DFT results

formula; case; functional; H vacancy migration barrier from a machine-learned potential [eV]; MLIP migration energy for three-dimensional vacancy-mediated H diffusion [eV]
cubic perovskite CsCaH3; ion: H, by: vacancy; the learned potential PET-MAD (on structures that it relaxed and DFT didn't); 0.51; 0.51